{"formula": "Lu2O4Sr", "sg": "Fd-3m", "case": "ion: Sb3+", "xc": "r²SCAN with spin-orbit coupling, ΔSCF", "Stokes shift of Sb(III) luminescence [eV]": 2.56}